r²SCAN gives the (1 1 0) face of copper gallium germanide (CuGaGe) (No. 216) (slab thickness = 6.1 Å) a surface formation energy of 0.91 J m⁻².

PET-OMat-S (machine-learned potential) gives magnesium mercury sulfide (Mg2HgS3) (No. 43) a heat of formation of -0.98 eV atom⁻¹.